r²SCAN+rVV10//rev-vdW-DF2 gives oxygen atom transfer from the adsorbed CH(O)CHCHCHCH ring to the Rh(111) surface to leave adsorbed Cp (remark: the same calculation in rev-vdW-DF2 missed its lab check; the slab's lower magnetic state isn't used) a reaction barrier measured from the adsorbed reactant of 0.57 eV.